Measurements on SiC (4H, P63mc) find a thermal conductivity of 4.9 W/(cm K) (298 K, high purity). When SiC in Imm2 is calculated with GGA-PBEsol, the minimum optical phonon frequency ω_min at the Γ point (imaginary modes negative) is 242.7 cm-1, the average lattice thermal conductivity at 300 K is 199.9 W m-1 K-1 and the isotropic average of the lattice thermal conductivity tensor at 300 K in the absence of isotopic disorder is 216.7 W m-1 K-1.

We ran GGA-PBEsol on FeCd2Ag in P4/mmm (biaxially strained by +3% in the (001) plane, cell otherwise fixed) and found that its minimum optical phonon frequency ω_min at the Γ point (imaginary modes negative) is 72.26 cm-1.

We ran PET-OMAD-S (machine-learned potential) on SrBiAsO6 in P312 ((0001) plane strained biaxially by +1.2%) and found that its minimum optical phonon frequency ω_min at the Γ point (imaginary modes negative) is 112.0 cm-1.

We ran HSE06 on Sc2AsBi in P6_3/mmc (under 1.5 GPa) and found that its minimum optical phonon frequency ω_min at the Γ point (imaginary modes negative) is 61.70 cm-1.

When Rb4Sr4AsPBi2 in I4mm is calculated with MACE-MPA-0+D3(BJ) (machine-learned potential), the minimum optical phonon frequency ω_min at the Γ point (imaginary modes negative) is 12.53 cm-1.

When In4AlGaP2As4 in Cm ((001) plane strained biaxially by +0.75%) is calculated with r²SCAN, the minimum optical phonon frequency ω_min at the Γ point (imaginary modes negative) is 46.99 cm-1.

We ran r²SCAN on Ge2Si in I4/mcm and found that its minimum optical phonon frequency ω_min at the Γ point (imaginary modes negative) is -73.74 cm-1.

When In3Al2P3As2 in Imm2 (biaxially strained by +2% in the (001) plane, cell otherwise fixed) is calculated with GFN1-xTB (tight binding), the minimum optical phonon frequency ω_min at the Γ point (imaginary modes negative) is 34.18 cm-1.